DFT results

formula	case	theory	result
isolated neutral Co–Zn diatomic system	lowest electronic state found, spin-unrestricted	scalar-relativistic r2SCAN	expectation value of S² (0.25 Å apart) 3.77; expectation value of S² (0.3 Å apart) 0.75; expectation value of S² (0.35 Å apart) 0.75; expectation value of S² (0.4 Å apart) 0.76; expectation value of S² (0.45 Å apart) 0.76; expectation value of S² (0.5 Å apart) 0.76
an isolated pair of neutral C and S atoms	lowest electronic state found, spin-unrestricted	scalar-relativistic r2SCAN	expectation value of S² (0.8 Å apart) 0.00; expectation value of S² (0.9 Å apart) 0.00; expectation value of S² (1 Å apart) 0.00; expectation value of S² (1.1 Å apart) 0.00; expectation value of S² (1.2 Å apart) 0.00; expectation value of S² (1.3 Å apart) 0.00
isolated neutral Ti–Cd diatomic system	lowest electronic state found, spin-unrestricted	scalar-relativistic r2SCAN	expectation value of S² (1.3 Å apart) 6.03; expectation value of S² (1.4 Å apart) 6.03; expectation value of S² (1.5 Å apart) 6.01; expectation value of S² (1.6 Å apart) 6.01; expectation value of S² (1.8 Å apart) 6.01; expectation value of S² (2 Å apart) 6.01
isolated neutral Be–Tc diatomic system	lowest electronic state found, spin-unrestricted	scalar-relativistic r2SCAN	expectation value of S² (0.1 Å apart) 0.75; expectation value of S² (0.125 Å apart) 0.75; expectation value of S² (0.15 Å apart) 0.75; expectation value of S² (0.2 Å apart) 0.75; expectation value of S² (0.25 Å apart) 0.75; expectation value of S² (0.3 Å apart) 0.75
isolated neutral Mg–Fe diatomic system	lowest electronic state found, spin-unrestricted	scalar-relativistic r2SCAN	expectation value of S² (0.15 Å apart) 0.00; expectation value of S² (0.2 Å apart) 0.00; expectation value of S² (0.25 Å apart) 0.00; expectation value of S² (0.3 Å apart) 0.00; expectation value of S² (0.35 Å apart) 0.00; expectation value of S² (0.4 Å apart) 0.00
isolated neutral Ni–Rb diatomic system	lowest electronic state found, spin-unrestricted	scalar-relativistic r2SCAN	expectation value of S² (1.2 Å apart) 0.75; expectation value of S² (1.3 Å apart) 0.75; expectation value of S² (1.4 Å apart) 0.75; expectation value of S² (1.5 Å apart) 0.75; expectation value of S² (1.6 Å apart) 0.76; expectation value of S² (1.8 Å apart) 0.76
isolated neutral Cl–Hg diatomic system	lowest electronic state found, spin-unrestricted	scalar-relativistic r2SCAN	expectation value of S² (1.3 Å apart) 0.76; expectation value of S² (1.4 Å apart) 0.76; expectation value of S² (1.5 Å apart) 0.76; expectation value of S² (1.6 Å apart) 0.76; expectation value of S² (1.8 Å apart) 0.76; expectation value of S² (2 Å apart) 0.76
isolated neutral Nb–Lu diatomic system	lowest electronic state found, spin-unrestricted	scalar-relativistic r2SCAN	expectation value of S² (0.35 Å apart) 6.01; expectation value of S² (0.4 Å apart) 0.00; expectation value of S² (0.45 Å apart) 0.00; expectation value of S² (0.5 Å apart) 0.00; expectation value of S² (0.6 Å apart) 0.00; expectation value of S² (0.7 Å apart) 0.00
an isolated pair of neutral Be and Mn atoms	lowest electronic state found, spin-unrestricted	scalar-relativistic r2SCAN	expectation value of S² (0.1 Å apart) 0.75; expectation value of S² (0.125 Å apart) 0.75; expectation value of S² (0.15 Å apart) 0.75; expectation value of S² (0.2 Å apart) 0.75; expectation value of S² (0.25 Å apart) 0.75; expectation value of S² (0.3 Å apart) 0.75
isolated neutral Cr–Br diatomic system	lowest electronic state found, spin-unrestricted	scalar-relativistic r2SCAN	expectation value of S² (0.25 Å apart) 0.75; expectation value of S² (0.3 Å apart) 3.75; expectation value of S² (0.35 Å apart) 0.77; expectation value of S² (0.4 Å apart) 0.76; expectation value of S² (0.45 Å apart) 0.76; expectation value of S² (0.5 Å apart) 0.77
isolated neutral B–Hg diatomic system	lowest electronic state found, spin-unrestricted	scalar-relativistic r2SCAN	expectation value of S² (0.2 Å apart) 0.76; expectation value of S² (0.25 Å apart) 0.76; expectation value of S² (0.3 Å apart) 0.76; expectation value of S² (0.35 Å apart) 0.76; expectation value of S² (0.4 Å apart) 0.76; expectation value of S² (0.45 Å apart) 0.76
an isolated pair of neutral K and Ta atoms	lowest electronic state found, spin-unrestricted	scalar-relativistic r2SCAN	expectation value of S² (1.3 Å apart) 6.02; expectation value of S² (1.4 Å apart) 6.02; expectation value of S² (1.5 Å apart) 6.03; expectation value of S² (1.6 Å apart) 6.03; expectation value of S² (1.8 Å apart) 6.04; expectation value of S² (2 Å apart) 6.08
isolated neutral He–Re diatomic system	lowest electronic state found, spin-unrestricted	scalar-relativistic r2SCAN	expectation value of S² (0.35 Å apart) 3.76; expectation value of S² (0.4 Å apart) 3.76; expectation value of S² (0.45 Å apart) 3.76; expectation value of S² (0.5 Å apart) 0.76; expectation value of S² (0.6 Å apart) 0.76; expectation value of S² (0.7 Å apart) 0.76
isolated neutral Ar–Pd diatomic system	lowest electronic state found, spin-unrestricted	scalar-relativistic r2SCAN	expectation value of S² (2 Å apart) 0.00; expectation value of S² (2.2 Å apart) 0.00; expectation value of S² (2.4 Å apart) 0.00
isolated neutral Be–Bi diatomic system	lowest electronic state found, spin-unrestricted	scalar-relativistic r2SCAN	expectation value of S² (1 Å apart) 0.77; expectation value of S² (1.1 Å apart) 0.77; expectation value of S² (1.2 Å apart) 0.77; expectation value of S² (1.3 Å apart) 0.77; expectation value of S² (1.4 Å apart) 0.77; expectation value of S² (1.5 Å apart) 0.76
an isolated pair of neutral Co and Pd atoms	lowest electronic state found, spin-unrestricted	scalar-relativistic r2SCAN	expectation value of S² (0.3 Å apart) 0.90; expectation value of S² (0.35 Å apart) 0.76; expectation value of S² (0.4 Å apart) 0.76; expectation value of S² (0.45 Å apart) 0.77; expectation value of S² (0.5 Å apart) 0.77; expectation value of S² (0.6 Å apart) 3.75